ZrWC2 (space group P-6m2, #187), +2.4% biaxial strain in the (0001) plane
functional: GGA-PBEsol
strain normal to the (0001) plane: -0.806 %

2H-Ge, +2.4% biaxial strain in the (0001) plane
functional: GGA-PBEsol
strain normal to the (0001) plane: -0.712 %